Simulation summary

According to r2SCAN meta-GGA, Mo₃Cr₃Ge₂ (molybdenum chromium germanide) (R32) has a volume of 13 Å³ per atom. At the AM05 level, Pt₄BSi (C2/m) shows a density of states within about 0.2 eV of the Fermi level of 0.146 states/eV per atom. At the DFT (PBEsol) level, LiHg₂InSe₂S₂ (P4̄) (biaxially strained by -1% in the (001) plane) shows a volume of 25 Å³ per atom. According to rVV10, C₂H₆Zn (P2₁/c) (under 2 GPa) has a lowest optical phonon at the zone centre (negative if imaginary) of 66.97 cm⁻¹. According to r2SCAN+D3(BJ), C₁₈H₁₀Cl₂N₂O₄ (P2₁/c) has a formation energy of -0.2 eV per atom. At the SCAN level, the La-Ni-Zn-Al compound La₂Ni₄ZnAl₃ (P4̄m2) shows a density of states within about 0.2 eV of the Fermi level of 0.771 states/eV per atom. At the DFT (PBEsol) level, ZnMn2TiO6 (R3) (-0.75% biaxial strain in the (0001) plane) shows a magnetic moment of 0.2 μB per atom. At the DFT-LDA level, the Ag-Cu-Sn compound Ag₈CuSn₃ (P3m1) (under 2 GPa) (remark: doubtful) shows a density of states within about 0.4 eV of the Fermi level of 0.351 states/eV per atom. At the v2-sregTM level, the Ni-Ir-Co compound Ni₃Ir₂Co₅ (P3m1) (using the Ru₃Ir₂Co₅ cell parameters) shows a magnetic moment of 1.2 μB per atom. According to DFT-LDA, the Zr-Ag-Ni-In compound Zr₂AgNi₃In₂ (P4̄m2) (+3% [001] uniaxial strain, lateral dimensions fixed) has a density of states within about 0.2 eV of the Fermi level of 0.695 states/eV per atom. At the HSE06+D3 level, C6H8O4 (P1) (remark: doubtful) shows an electron effective mass of 2.44 electron masses. At the r2SCAN meta-GGA level, Li₂HgSiS₂Se₂ (Fmm2) (remark: doubtful) shows a hole mass (harmonic mean over directions) of 1.027 m_e. At the DFT (PBEsol) level, CdHfN₂ (cadmium hafnium nitride) (I4₁/amd) shows an elastic constant C33 of 200.6 GPa, an elastic constant C44 of 101.8 GPa, a Poisson's ratio (Hill average) of 0.292, a longitudinal speed of sound in a polycrystal of 5.448 km/s, a transverse speed of sound in a polycrystal of 2.954 km/s and an elastic Debye temperature of 422.8 K. According to r2SCAN meta-GGA, Heusler MnCo₂Si (Fm3̄m) (biaxially strained by +1% in the (111) plane) has a density of states within about 0.2 eV of the Fermi level of 0.285 states/eV per atom, a mean Fermi velocity of 5.604 10⁵ m/s, a spin polarisation near the Fermi level of 97.86 %, a largest spin moment on one atom of 3.171 μB, an energy relative to the unstrained cell of 3.442 meV/atom and a mean in-plane stress, positive in tension of 4.951 GPa. As measured, unstrained MnCo2Si (L21, Fm-3m) has an ordered moment of 3.6 μB (for Mn). According to DFT (PBEsol), the Sr-Pt-Ag-Bi compound Sr₂Pt₄AgBi₃ (P4̄m2) has a volume of 24 Å³ per atom. According to r2SCAN meta-GGA, InGa5BP7 (R3m) has a density of 4.144 g/cm³, a mean distance to the nearest neighbour of 2.292 Å, a lattice constant a of 3.815 Å, a lattice constant c of 65.90 Å and a mean distance from the P site to its first shell of neighbours of 2.344 Å. According to r2SCAN meta-GGA, the Al-Mo compound AlMo₃ (Fm3̄m) has a bulk modulus of 228 GPa. At the SevenNet-0 (machine-learned potential) level, CaBi₂ZrO₆ (calcium bismuth zirconium oxide) (R3) shows a volume of 16 Å³ per atom. According to GLLB-SC, chalcopyrite copper gallium telluride (uniaxially strained by +3% along [100]) has an electron effective mass of 0.06 electron masses. At the DFT-LDA level, AlB₅N₅As (P6̄m2) (using the AlB₅N₅P cell parameters) shows a calculated band gap of 0.0 eV. At the SevenNet-l3i5 (machine-learned potential) level, Ba₂CuO₂F₂ (I4/mmm) (under 8 GPa) shows a volume of 15 Å³ per atom. At the r2SCAN+D3(BJ) level, C₃H₆N₂S (P2₁/c) (under 0.5 GPa) (remark: doubtful: two programs disagree under rVV10) shows a lattice constant c of 10.87 Å. At the PET-OMAD-S (machine-learned potential) level, tantalum phosphide (I4₁md) shows a volume of 15 Å³ per atom. At the HSE12s level, the Co-Ru-Cu compound CoRuCu₁₆ (C2/m) shows a magnetic moment of 0.2 μB per atom. At the DFT (PBEsol) level, CoHgF2 (R-3m) (spins tetrahedral) shows a density of states within about 0.4 eV of the Fermi level of 0.764 states/eV per atom, a largest spin moment on one atom of 2.474 μB and an energy relative to the parallel start of 103.2 meV per Co atom. According to PBE0, CsPbIBr2 (Cmc21) has a calculated band gap of 4.3 eV. At the PET-OMAD-S+D3(BJ) (machine-learned potential) level, Li₂CdGeSe₂Te₂ (C2) shows a volume of 26 Å³ per atom. At the r2SCAN+D3(BJ) level, Hf₂VSe₄Te₂ (C2/m) (under 6 GPa) shows a calculated band gap of 0.0 eV. At the r2SCAN meta-GGA level, BaPbO₂ (barium lead oxide) (P4/mmm) shows a calculated band gap of 0.9 eV. At the WC level, IrRuO₃ (iridium ruthenium oxide) (Pm3̄m) (remark: doubtful) shows a magnetic moment of 0.0 μB per atom. According to DFT (PBEsol), the W-Co-Al compound W₂CoAl₃ (R3̄m) has a formation energy of -0.2 eV per atom. According to DFT (PBEsol), the Mn-Fe-Pt compound MnFe₈Pt₃ (P2/m) (remark: not the ground state) has a lattice constant a of 5.178 Å, a lattice constant b of 3.717 Å, a lattice constant c of 8.059 Å, a density of 12.08 g/cm³, a mean distance to the nearest neighbour of 2.553 Å and a β of the conventional cell of 105.5 °.